crystal  case  theory  remark  0/-1 CTL with respect to the VBM of Ge [eV]
near-interface Ge dangling bond with three Ge back-bonds at GeO<sub>2</sub>/Ge(001) in model 2  z = 2.3 Å into Ge, with z = 0 at interface 1  HISS  one site in one model; the same calculation in HSE06 failed its lab check on Si and SiC  0.26